an isolated pair of neutral Xe and Ba atoms (lowest electronic state found, spin-unrestricted) was studied in scalar-relativistic r²SCAN, where its excess of α over β electrons at an interatomic distance of 0.35 Å equals 2, its excess of α over β electrons at an interatomic distance of 0.4 Å equals 0.00, its excess of α over β electrons at an interatomic distance of 0.45 Å equals 0.00, its excess of α over β electrons at an interatomic distance of 0.5 Å equals 2, its excess of α over β electrons at an interatomic distance of 0.6 Å equals 2 and its excess of α over β electrons at an interatomic distance of 0.7 Å equals 2.

Within PBE0-D3(BJ), the gas-phase reaction GaH2(OiPr) → GaH2(OH) + propene (remark: not checked against measurements) is found to have a single-step enthalpy barrier at 298 K of 250.2 kJ/mol and a single-step entropy of activation, ΔS‡, at 298 K and 1 bar of 10 J/(mol K).

the elementary step TaI$_{5}$* + SiCl$_{3}$* → TaI$_{4}$* + SiCl$_{3}$I* on Si-terminated TaSi$_{2}$(10$\bar{1}$2) was studied in rev-vdW-DF2 (remark: this method missed its lab check; the barrier may be far too high, as the path may not begin at the reactant's lowest pose; only an estimate, as no saddle converged; further bonds break past the saddle), where its activation barrier with respect to the separately adsorbed reactants equals 0.87 eV.

A free-standing 0.32 nm thick (001) film of RhSi in #62 (4-atomic-layer slab, Si-terminated on both sides, unrelaxed spacing of 0.93 Å to the subsurface Rh layer) was studied in RPBE on rescaled r²SCAN geometries (remark: this method missed its lab check on elements' work functions; the relaxation wasn't fully converged), where its electron work function equals 4.61 eV.

Within rev-vdW-DF2//r²SCAN+rVV10, the reaction O-H* + Ru(EtCp)2 → O-Ru(EtCp)* + EtCpH (Ru(EtCp)2 = bis(ethylcyclopentadienyl)ruthenium) at a full inhibitor layer of butylphosphonic acid (bound by BuPO3H2 + OH* → PC4H10O3* + H2O; 4.5 per nm²), less one molecule per cell, on hydroxylated m-ZrO$_{2}$($\bar{1}$11) surface (4.5 bridging OH/nm²) (surface cell area 1.33 nm²) (remark: not checked against measurements; from a constrained structure, not a true saddle; the reference layer relaxed to a lower form) is found to have a transition-state energy referenced to the reactants at infinite separation of 4.65 eV, an activation barrier from the adsorbed state of 5.55 eV and a shift of the transition-state energy by the inhibitor, inhibited less uninhibited surface, each at its best site of 3.77 eV.

Within r²SCAN+rVV10, a gain peak (mostly the umbrella of CH3 bonded to Si; the lower in wavenumber of 2 such) in the infrared difference spectrum (after less before, reacting groups only, field normal to the surface, 20 cm-1 line width) of the step O-H* + SiMe3(NMe2) → O-SiMe3* + HNMe2 on hydroxylated bixbyite In$_{2}$O$_{3}$(111) surface with 3.4 bridging OH/nm² (1.8 nm² surface cell) (remark: not checked against measurements; noisy force constants; the product may have lower forms) is found to have an IR intensity gain per cell, expressed as a single line of equal peak height of 8.4 km/mol.

Hf–N bond breaking by acid (H$_{3}$O⁺) hydrolysis at an oxidized hafnium nitride surface in water (cluster model: Hf(OH)$_{3}$-NHHf(OH)$_{3}$) (extra explicit H2O: 3, etchant: 1 mol/L, reaction type: hydrolysis) was studied in PBE0-D3(BJ)/SMD//B3LYP-D4 (remark: this method missed its lab check; the change with temperature is unreliable; rough, as its top isn't a saddle; the metal has fewer neighbors than in many solids, so may react far more easily than its film; the metal may hold too few waters; ωB97M-V's barriers on metals are below measured ones; forms with a further bridge, which can be much lower, were left out), where its log10(k$_{Eyring}$/s⁻¹) per bond at 80 °C with 1 mol/L etchant equals 5.0 and its log10(k$_{Eyring}$/s⁻¹) per bond at 160 °C with 1 mol/L etchant equals 6.6.

Within transition-state theory on r²SCAN-D4//PBE0-D3(BJ), the gas-phase reaction Nb(NEtMe)5 + H2O → Nb(NEtMe)4(OH) + HNEtMe (remark: not checked against measurements; the reactants first form a complex; the barrier from the reactants' complex may be much higher) is found to have a common logarithm of the pseudo-unimolecular rate constant in s⁻¹ at 200 °C with the co-reactant at 100 Pa of 2.7, a common logarithm of the pseudo-unimolecular rate constant in s⁻¹ at 300 °C with the co-reactant at 100 Pa of 2.6 and a common logarithm of the pseudo-unimolecular rate constant in s⁻¹ at 400 °C with the co-reactant at 100 Pa of 2.5.

the gas-phase DEA reaction GeFCl + e⁻ → GeCl + F⁻ was studied in CCSD(T)//ωB97X-D3(BJ) (remark: not checked against measurements), where its thermodynamic threshold energy at 0 K equals 2.10 eV.

A N–N defect pair (N$_{\mathrm{C}}$–N$_{\mathrm{C}}$) in diamond (C) (charge 0, atom: C with 4 C at 1.52 to 1.55 Å, 2.3 Å from the defect) was studied in r²SCAN ΔSCF (remark: such values missed their lab check), where its C 1s XPS chemical shift relative to the defect-free host equals -0.21 eV, its initial-state contribution to the C 1s core-level shift relative to the perfect crystal equals -0.21 eV and its screening contribution to the C 1s binding-energy shift with respect to the pristine crystal equals 0.00 eV.

A Sn dopant on a Se site (Sn$_{\mathrm{Se}}$) in 2H-MoSe$_{2}$ in #194 was studied in r²SCAN+rVV10 with HSE06 band edges, where its most positive thermodynamically stable charge state equals 0.00 e and its lowest value of q among the stable charge states equals -2 e.

Within ωB97M-V/C-PCM//B3LYP-D4 with no outer waters, the aqueous equilibrium [Cu(H2O)6]²⁺ + CH3O3S⁻ ⇌ [Cu(CH3O3S)(H2O)5]⁺ + H2O (ligand, in any protonation state: methanesulfonate) (remark: the same calculation in ωB97M-V/SMD missed its lab check) is found to have a lg K for complex formation at 25 °C of 6.7.

Within r²SCAN, an O atom (bonded to 2 In and 1 Ga; 3.54 Å from the defect) at an O vacancy (charge +2; the missing O was bonded to 4 In; nearest metals In at 2.0 Å, In at 2.2 Å, In at 2.3 Å, In at 3.0 Å and Ga at 3.2 Å) in amorphous indium gallium oxide with an atomic In:Ga ratio of 3:1 (remark: not checked against measurements; a learned potential made the glass; without the cell's charged background, about 0.2 eV higher per unit of positive charge; with the core hole its sign may differ) is found to have an O 1s binding energy shift in the initial-state approximation, relative to the O mean in the pristine film of 0.12 eV and an initial-state oxygen 1s core-electron binding energy minus that of the same atom without the defect of 0.42 eV.

perovskite-phase CaZrO$_{3}$ (pseudomorphic (001) layer, equibiaxial strain -2%, crystal symmetry P21/m, pseudocubic axis convention a ≤ b) was studied in LDA (remark: not checked against measurements), where its unit-cell dimension a equals 3.875 Å, its lattice constant b equals 3.875 Å, its c-axis length equals 4.016 Å, its cell volume divided by the number of formula units equals 60.28 Å3, its ⟨B–X–B⟩ angle (B = octahedral cation, X = bridging anion) equals 143.1 deg and its maximum deviation of the cell angles from 90° equals 2.1 deg.

wurtzite AlN with Zn on 4.17% of the cation sites and Ta on 2.08% of the cation sites (stress-free, one quasi-random Al45Zn2TaN48 cell) was studied in r²SCAN (remark: the same calculation in r2SCAN+rVV10 missed its lab check), where its ε∞ (E ⊥ c) equals 4.34 and its out-of-plane optical dielectric constant (parallel to c) equals 4.56.

Within RPBE, B at the hcp Ru (21$\bar{3}$1) twin grain boundary (areal solute density 1/0.93 nm⁻²) (remark: only its sign in r2SCAN was checked against measurements) is found to have a free-surface minus interface segregation energy per solute atom (Rice-Wang, negative = embrittling), with the most stable site on either fracture surface of 0.55 eV.

cleavage of the MoO$_{2}$Cl–Br bond in gas-phase MoO$_{2}$ClBr was studied in PBE0-D3(BJ)//ωB97X-D3(BJ) (remark: not checked against measurements), where its bond dissociation energy D_0 equals 3.61 eV.

An oxygen divacancy (Va$_{\mathrm{O}}$–Va$_{\mathrm{O}}$) in InGaZnO$_{4}$ in #10 (no cation disorder, O site with first shell of 2 Ga + 2 Zn at mean distance 1.99 Å and O site with first shell of 2 Ga + 2 Zn at mean distance 1.99 Å, net spin moment 1 μB in charge state +1 and 0 μB in charge state 0, charge state +1 being a metastable configuration) was studied in r²SCAN (remark: one charge is never the lowest (negative U); such energies were too low in their lab check), where its vertical defect-to-conduction-band transition energy, initial charge 0 equals 1.46 eV and its photon energy of vertical emission on hole capture at charge 0, if radiative equals 0.33 eV.

Within LAK on r²SCAN geometries, an In atom (bonded to 5 O at 2.10 to 2.29 Å) in amorphous multicomponent oxide with In, Ga and Zn cations in a mole ratio of 2:2:1 (melt-quench model no. 8, without defects) (remark: such values missed their lab check, which had only other elements; a learned potential made the glass) is found to have a ¹¹⁵In quadrupolar coupling constant C_Q of -199 MHz.

Within LAK on r²SCAN geometries, an O atom (bonded to 4 Zn; 3.49 Å from the defect) at an O vacancy (charge +2; the missing O was bonded to 2 In and 2 Zn; nearest metals Zn at 2.0 Å, Zn at 2.4 Å, In at 2.4 Å, In at 2.7 Å and Zn at 3.0 Å) in amorphous multicomponent oxide with In, Ga and Zn cations in a mole ratio of 5:1:6 (remark: such values missed their lab check; a learned potential made the glass) is found to have a ¹⁷O NMR quadrupolar coupling parameter C_Q of -3.42 MHz.

The reaction O-H* + MoO2Cl2 → O-MoO2Cl* + HCl on OH/H-terminated Si(100)-(2×1) (one of each per dimer, all OH on the same side of the dimer row) (surface cell area 1.18 nm²) was studied in r²SCAN+rVV10 (remark: not checked against measurements), where its ΔE, separated reactants → adsorbed products equals -0.35 eV, its E(separated products) − E(separated reactants) equals -0.21 eV and its product desorption energy equals 0.15 eV.

gaseous Mn(OH)2 (name: dihydroxomanganese) was studied in r²SCAN-D4//ωB97X-D3(BJ) (remark: not checked against measurements), where its vertical IE equals 9.35 eV, its adiabatic ionisation energy equals 8.80 eV, its EA_v equals 0.55 eV, its AEA equals 0.70 eV and its vertical detachment energy of the anion equals 0.81 eV.

Within r²SCAN, a 3C-SiC crystal (F-43m) with 1.8×10²¹ phosphorus atoms per cubic centimeter incorporated on 3.7% of its carbon sites (neutral dopants arranged periodically, fixed undoped r2SCAN cell, without spin-orbit interaction) (remark: the same calculation in HSE06 missed its lab check) is found to have an optical mass m$_{opt}$ of the unperturbed host bands filled to the same electron concentration of 0.381 m0 and a rigid-band unscreened plasma energy of the pristine host at equal electron density of 2.55 eV.

the gas-phase dissociative ionization e⁻ + Ga(O)Me → GaO⁺ + CH3 + 2 e⁻ was studied in CCSD(T)//ωB97X-D3(BJ) (remark: not checked against measurements), where its thermodynamic threshold energy at 0 K equals 13.01 eV.

Within r²SCAN+rVV10, a free-standing α-PbO$_{2}$-type (Pbcn) TiO$_{2}$(001) slab with 2 cation layers (bare slab, Miller indices for a 4.5 × 5.5 × 4.9 Å cell) (remark: not checked against measurements; the film left that phase as it relaxed, and what it became depends on the search) is found to have a slab energy in excess of the bulk crystal divided by the total area of both surfaces of 1.346 J/m2 and a magnitude of the vacuum-level step across the film of 0.00 eV.

Within RPBE//rev-vdW-DF2, the Al(CH$_{3}$)$_{2}$BrCl* → Al(CH$_{3}$)BrCl* + CH$_{3}$* reaction on aluminum-terminated γ-TiAl(110) (remark: this method puts whole depositions too far uphill) is found to have a ΔE$_{r}$ (each adsorbed species calculated separately) of -0.09 eV.

the gas-phase dissociative ionization e⁻ + SiH2(iPr) → SiH2 + iPr⁺ + 2 e⁻ was studied in ωB97M-V//ωB97X-D3(BJ) (remark: not checked against measurements), where its thermodynamic threshold energy at 0 K equals 9.55 eV.

Within DD-PBE0 on HSE06 geometries, a vacancy of Si in Si2N2O in Cmc21 (charge +1, spin 1/2, about C1 symmetry, nucleus: Si with 1 O at 1.62 Å and 3 N at 1.72 to 1.73 Å, 3.42 Å from the atom with the most spin) (remark: the state is in doubt) is found to have a spin-up minus spin-down electron count in the atom's Voronoi cell of 0.001 electrons.

A vacant Cu site (Va$_{\mathrm{Cu}}$) in CuAl in #12 (Cu 4i site having Al as its 1NN at 2.38 Å, cell setting with β = 125°) was studied in PBEsol + defect scattering theory (remark: not checked against measurements), where its orientationally averaged specific residual resistivity (dilute limit) equals 3.12 μΩ cm per at.%.

The reaction Ru(tmm)(CO)3 → Ru(tmm)(CO)2* + CO (Ru(tmm)(CO)3 = tricarbonyl(trimethylenemethane)ruthenium) at a full inhibitor layer of pivalic acid (bound by tBuCOOH + NH2* → C5H9O2* + NH3; 3.4 per nm²), less one molecule per cell, on amorphous Si$_{3}$N$_{4}$ with surface densities of 4.3 NH$_{2}$ and 4.3 NH per nm² (surface cell area 1.16 nm²) was studied in HSE06-D3(BJ)//r²SCAN+rVV10 (remark: not checked against measurements; its edge-sharing tetrahedra may be unusually reactive; one patch of a glass that a learned potential made; the slab has a lower form), where its ΔE, separated reactants → adsorbed products equals 1.10 eV and its E(separated products) − E(separated reactants) equals 1.12 eV.

Within LAK on r²SCAN geometries, an O atom (bonded to 2 In and 2 Zn at 1.97 to 2.15 Å) in amorphous multicomponent oxide with In, Ga and Zn cations in a mole ratio of 3:1:2 (melt-quench model no. 6, without defects) (remark: such values missed their lab check; a learned potential made the glass) is found to have a ¹⁷O NMR quadrupolar coupling parameter C_Q of 1.27 MHz.

Within r²SCAN with semicore states, an O atom (bonded to 3 In and 1 Zn at 2.04 to 2.23 Å) in amorphous In-Ga-Zn oxide (In:Ga:Zn = 2:1:1) (defect-free, quenched sample 6) (remark: such values missed their lab check; a learned potential made the glass) is found to have a ¹⁷O NMR quadrupolar coupling parameter C_Q of -1.79 MHz.